compound	symmetry	case	functional	result
SnSi2	Imm2, no. 44	-	LDA	lowest optical phonon at the zone centre (negative if imaginary) 73.24 cm⁻¹
Al3PAs2	Imm2, no. 44	-	LDA	lowest optical phonon at the zone centre (negative if imaginary) 96.25 cm⁻¹
LiCuZr4S8	F-43m, no. 216	-	GFN1-xTB (tight binding)	lowest optical phonon at the zone centre (negative if imaginary) 66.23 cm⁻¹
Cu2O (copper(I) oxide)	Pn-3m, no. 224	under biaxial strain of +2.4% in the (110) plane, other dimensions fixed	rigid-ion Morse (force field)	lowest optical phonon at the zone centre (negative if imaginary) 53.95 cm⁻¹
W3Re	Immm, no. 71	under uniaxial strain of +4.5% in the [001] direction, other dimensions fixed	r2SCAN	lowest optical phonon at the zone centre (negative if imaginary) 83.26 cm⁻¹
TiNbCo4Al2	R-3m, no. 166	-	PET-OMat-S (machine-learned potential)	lowest optical phonon at the zone centre (negative if imaginary) 150.0 cm⁻¹
Bi2Te2Se	-	2D sheet, +1.6% in-plane biaxial strain	PBEsol	lowest optical phonon at the zone centre (negative if imaginary) 35.75 cm⁻¹
Sc4GaAl3N8	Pm, no. 6	-	PET-OMAD-S (machine-learned potential)	lowest optical phonon at the zone centre (negative if imaginary) 107.4 cm⁻¹
spinel tricobalt tetrasulfide	-	+1.5% equibiaxial strain in (001)	MACE-MPA-0 (machine-learned potential)	lowest optical phonon at the zone centre (negative if imaginary) 108.2 cm⁻¹
Li3SbTe3S	R3m, no. 160	-	SevenNet-l3i5 (machine-learned potential)	lowest optical phonon at the zone centre (negative if imaginary) 44.69 cm⁻¹
RuCu2Al3	Fmm2, no. 42	-	MACE-MPA-0 (machine-learned potential)	lowest optical phonon at the zone centre (negative if imaginary) -37.68 cm⁻¹
NiSi (nickel monosilicide)	Pmmn, no. 59	ε_[100] = -1.5%, uniaxial	PBEsol	lowest optical phonon at the zone centre (negative if imaginary) 175.7 cm⁻¹
Hg2MgS2Se	I-4m2, no. 119	-	PET-OMAD-S (machine-learned potential)	lowest optical phonon at the zone centre (negative if imaginary) 20.66 cm⁻¹
InGaPSb	P3m1, no. 156	in the unit cell of InGaAsSb	PBEsol	lowest optical phonon at the zone centre (negative if imaginary) 47.11 cm⁻¹
LuAl3O6	R3, no. 146	-	MACE-MPA-0+D3(BJ) (machine-learned potential)	lowest optical phonon at the zone centre (negative if imaginary) 160.7 cm⁻¹
ZrPtGe	F-43m	-	PBEsol	lowest optical phonon at the zone centre (negative if imaginary) 177.2 cm⁻¹; mean electronic relative permittivity 17.29; long-wavelength refractive index (mean over directions) 4.158; birefringence (extraordinary less ordinary index) 0.000